Calculated properties

[DD-r2SCAN] MgO (No. 225), Li_Mg-Li_Mg, ground-state configuration in each charge state (remark: the pair may not be bound; not checked against measurements): (−2/−1) thermodynamic transition level above the valence band edge = 2.13 eV, pressure dependence of the (-1/-2) level above EV, d(ET − EV)/dP = 8 meV/GPa, pressure dependence of the (-1/-2) level depth below EC, d(EC − ET)/dP = 57 meV/GPa
[r²SCAN] 4H-SiC (No. 186), O_C-N_C, h and k C sites, moment 1 μB for q = 0 and 0 μB for q = -1, metastable structure for q = 0 (remark: one charge is never the lowest (negative U); it has rearranged away from the named sites; this method missed its lab check): (−1/0) thermodynamic transition level above the valence band edge = 2.35 eV, (−1/0) thermodynamic transition level below the conduction band edge = 0.25 eV
[HSE] monoclinic ZrO2, Ta_Zr-Cl_O, ground-state configuration in each charge state (remark: not checked against measurements): (0/+1) thermodynamic transition level above the valence band edge = 4.57 eV, pressure dependence of the (+1/0) level above EV, d(ET − EV)/dP = 7 meV/GPa, pressure dependence of the (+1/0) level depth below EC, d(EC − ET)/dP = -11 meV/GPa
[r2SCAN with HSE06 band edges] ordered In0.25Al0.75P (No. 215), Ru_In, atomically ordered alloy (remark: less sure for a partly filled d or f shell; a charge may not be stable; the host's gap may be too narrow): (−2/−1) thermodynamic transition level above the valence band edge = 2.26 eV, (−2/−1) thermodynamic transition level below the conduction band edge = 0.14 eV
[HSE] alpha-quartz GeO2, Au_Ge (remark: not converged with the cell's size; spin-orbit coupling matters here, and is left out; less sure for a partly filled d or f shell; the host's gap may be too narrow): (+2/+3) thermodynamic transition level above the valence band edge = 0.92 eV, (+2/+3) thermodynamic transition level below the conduction band edge = 4.66 eV
[HSE] Lu substituting for W in free-standing monolayer 2H-WSe2 (remark: such values missed their lab check): (0/+1) thermodynamic transition level above the valence band edge = -0.11 eV, (0/+1) thermodynamic transition level below the conduction band edge = 2.19 eV, (+1/0) charge transition level relative to the vacuum level = -5.58 eV, (−1/0) thermodynamic transition level above the valence band edge = 0.91 eV, (−1/0) thermodynamic transition level below the conduction band edge = 1.17 eV, (0/-1) charge transition level relative to the vacuum level = -4.56 eV
[r²SCAN] alpha-quartz SiO2, S_O-B_Si, ground-state configuration in each charge state (remark: not checked against measurements): (−1/0) thermodynamic transition level above the valence band edge = 2.67 eV, pressure dependence of the (0/-1) level above EV, d(ET − EV)/dP = -25 meV/GPa, pressure dependence of the (0/-1) level depth below EC, d(EC − ET)/dP = 118 meV/GPa
[DD-RSH-CAM] Si2CN4 (No. 41), vanadium incorporated on the silicon sublattice (remark: less sure for a partly filled d or f shell; the carriers may be the host's own; a charge may not be stable; this method missed its lab check): (−2/−1) thermodynamic transition level above the valence band edge = 5.94 eV, (−2/−1) thermodynamic transition level below the conduction band edge = 1.52 eV
[r2SCAN+rVV10] isolated Al adatom on an unsupported GaTe monolayer (remark: the same atoms are lower as another defect; such values missed their lab check): (0/+1) thermodynamic transition level above the valence band edge = 1.33 eV, (0/+1) thermodynamic transition level below the conduction band edge = 0.52 eV, (+1/0) charge transition level relative to the vacuum level = -4.21 eV
[r2SCAN with HSE06 band edges] cubic La2O3 (No. 206), P_i (remark: a lower state may be missing; r2SCAN misplaces the host's 4f levels; the host's gap may be too narrow): (+1/+3) thermodynamic transition level above the valence band edge = 3.11 eV, (+1/+3) thermodynamic transition level below the conduction band edge = 1.82 eV, (−1/+1) thermodynamic transition level above the valence band edge = 3.23 eV, (−1/+1) thermodynamic transition level below the conduction band edge = 1.69 eV, (−3/−1) thermodynamic transition level above the valence band edge = 3.53 eV, (−3/−1) thermodynamic transition level below the conduction band edge = 1.40 eV
[r2SCAN+rVV10 + spin-orbit coupling] Pt_Se point defect in suspended monolayer InSe (remark: such values missed their lab check): (−1/0) thermodynamic transition level above the valence band edge = 2.35 eV, (−1/0) thermodynamic transition level below the conduction band edge = -0.30 eV, (0/-1) charge transition level relative to the vacuum level = -3.89 eV
[G₀W₀@r2SCAN + r2SCAN relaxation energies] cubic Sc2O3 (No. 206), Ni_Sc, lattice site of multiplicity 8 and Wyckoff letter a, bonded to 6 O, bond lengths averaging 2.12 Å (remark: less sure for a partly filled d or f shell; the host's gap may be too narrow; not converged with the cell's size; not checked against measurements): (0/+1) thermodynamic transition level above the valence band edge = 1.90 eV